Calculated properties

* rhombohedral Na₂TaNbO₆ [R3], +1.5% [0001] uniaxial strain: GGA-PBE theoretical direct band gap 2.831 eV
* In2Al2SbAs3 [R3m]: DFT-LDA heat of formation -0.24 eV atom⁻¹